First-principles data

We ran ωB97X-D3(BJ) on gaseous ZnEt2(thf)⁺ (doublet, cation of: diethyl(tetrahydrofuran)zinc) and found that its highest Hirshfeld spin population on one ethyl ligand is 0.70 and its Hirshfeld spin population on the tetrahydrofuran ligand is 0.01.

We ran ωB97X-D3(BJ) on gaseous ZnEt2(AsH3)⁺ (doublet, cation of: (arsine)diethylzinc) and found that its highest Hirshfeld spin population on one ethyl ligand is 0.72 and its Hirshfeld spin population on the arsine ligand is 0.02.

We ran ωB97X-D3(BJ) on gaseous SnEt2Cl2⁺ (doublet, cation of: dichlorodiethyltin) and found that its highest Hirshfeld spin population on one ethyl ligand is 0.67 and its Hirshfeld spin population on each Cl atom is 0.04.

When gaseous SnEt3Cl⁺ (doublet, cation of: chlorotriethyltin) is calculated with ωB97X-D3(BJ), the highest Hirshfeld spin population on one ethyl ligand is 0.71 and the Hirshfeld spin on Cl is 0.04.